Q: What does M06-SX give for TiZn₂Sb (titanium zinc antimonide) [#119]?
A: The D(E) averaged from about 0.2 eV below to about 0.2 eV above E_F is 0.293 states/eV per atom and the average Fermi velocity is 6.709 10⁵ m/s.

Q: What does HSE06 give for intermetallic Pd₂PtSn [#123] (-3% biaxial strain in the (001) plane) (remark: doubtful: the average over energy may be far from the value at the Fermi level itself, and can even change the other way)?
A: The D(E) averaged from about 0.2 eV below to about 0.2 eV above E_F is 0.202 states/eV per atom.

Task: estimate the SCAN+rVV10 result for Mn₄Fe₂GeSi [#115] (at 16 GPa) (remark: doubtful).
Answer: D(E) averaged from about 0.2 eV below to about 0.2 eV above E_F 0.327 states/eV per atom, spin polarization near the Fermi level 99.42 % and highest spin moment of any atom 2.885 μ_B

Q: What does LDA give for intermetallic Mg₄PdTl [#97]?
A: The D(E) averaged from about 0.2 eV below to about 0.2 eV above E_F is 0.363 states/eV per atom.

Q: What does optB88-vdW give for Ru2CuAg [Pmmm]?
A: The D(E) averaged from about 0.2 eV below to about 0.2 eV above E_F is 1.333 states/eV per atom and the average Fermi velocity is 3.132 10⁵ m/s.

Q: What does PBEsol give for rock-salt ScN (+1.5% uniaxial strain along [111])?
A: The D(E) averaged from about 0.2 eV below to about 0.2 eV above E_F is 0.031 states/eV per atom, the strain energy per atom is 3.039 meV per atom and the uniaxial stress (tension positive) is 6.049 GPa.

Q: What does vdW-DF2 give for intermetallic HfAu₅Al₄ [#123] (on the lattice of HfIr5Al4)?
A: The D(E) averaged from about 0.2 eV below to about 0.2 eV above E_F is 0.383 states/eV per atom.

Task: estimate the PBEsol result for BaYSb (barium yttrium antimonide) [#129] (on the lattice of BaCaSb) (remark: doubtful: the average over energy may be far from the value at the Fermi level itself, and can even change the other way).
Answer: D(E) averaged from about 0.2 eV below to about 0.2 eV above E_F 1.653 states/eV per atom